DFT results

| Compound | Space group | System | Theory | Remark | Result |
|---|---|---|---|---|---|
| Sc₄V₂O₉(01-12) surface | P-3c1, #165 | - | r2SCAN+U | with the H2O split | E_ads(H₂O) on a metal or metalloid ion -1.51 eV; CO adsorption energy minus H₂O adsorption energy on a metal/metalloid cation 0.63 eV |
| wolframite-type MnMoO4 | P2/c | (010) surface | r2SCAN+U | - | E_ads(H₂O) on a metal or metalloid ion -0.80 eV; E_ads(NH₃) on a metal or metalloid ion -0.97 eV; H₂O adsorption energy minus NH₃ adsorption energy on a metal/metalloid cation 0.17 eV |
| brannerite-type cadmium metavanadate(1 0 -1) surface | C2/m, #12 | - | DFT-r2SCAN | - | E_ads(H₂O) on a metal or metalloid ion -0.69 eV; E_ads(NH₃) on a metal or metalloid ion -0.91 eV; H₂O adsorption energy minus NH₃ adsorption energy on a metal/metalloid cation 0.22 eV |
| In₃VO₆(11-23) surface | R-3, #148 | - | DFT-r2SCAN | with the H2O split | E_ads(H₂O) on a metal or metalloid ion -1.44 eV; H₂O adsorption energy minus NH₃ adsorption energy on a metal/metalloid cation -0.03 eV |